Calculated properties

r2SCAN+rVV10 predicts that melilite-type Ga2Sr2GeO7 has a shear modulus G of 46 GPa and a Young modulus of 119 GPa. r2SCAN+rVV10 predicts that copper cadmium tin sulfide (space group I-4) has a shear modulus G of 25 GPa and a Young modulus of 68 GPa. r2SCAN meta-GGA predicts that In31AsN32 (space group Pm-3m) has a shear modulus G of 109 GPa and a Young modulus of 272 GPa. r2SCAN+rVV10 predicts that InSeS (space group P21/c) has a shear modulus G of 18 GPa and a Young modulus of 47 GPa. r2SCAN meta-GGA predicts that RuLa3 (space group Pnma) has a shear modulus G of 13 GPa and a Young modulus of 35 GPa. r2SCAN+rVV10 gives WBi24Sb7Te48 (space group Cm) a shear modulus G of 7 GPa and a Young modulus of 19 GPa. r2SCAN meta-GGA predicts that calcium metasilicate (space group P21/c) has a shear modulus G of 48 GPa and a Young modulus of 124 GPa. r2SCAN meta-GGA predicts that GaTcSi (space group P4/nmm) has a shear modulus G of 155 GPa and a Young modulus of 371 GPa. r2SCAN meta-GGA gives Ni2Se (space group Cmcm) a shear modulus G of 25 GPa and a Young modulus of 60 GPa. r2SCAN+U predicts that Fe3Mn2Li5O10 (space group C2/c) has a shear modulus G of 83 GPa and a Young modulus of 208 GPa. r2SCAN meta-GGA gives Ir31W (space group Pm-3m) a shear modulus G of 236 GPa and a Young modulus of 585 GPa. r2SCAN meta-GGA gives MoTiN2 (space group Pmmn) a shear modulus G of 216 GPa and a Young modulus of 532 GPa. r2SCAN meta-GGA gives PdRuNb6 (space group Pm-3) a shear modulus G of 86 GPa and a Young modulus of 226 GPa. r2SCAN+rVV10 gives In2NiSe4 (space group P-3m1) a shear modulus G of 18 GPa and a Young modulus of 46 GPa. r2SCAN+rVV10 predicts that Pd3Ta4Te16 (space group C2/m) has a shear modulus G of 19 GPa and a Young modulus of 48 GPa. r2SCAN meta-GGA gives LaSbS3 (space group P21/c) a shear modulus G of 19 GPa and a Young modulus of 47 GPa.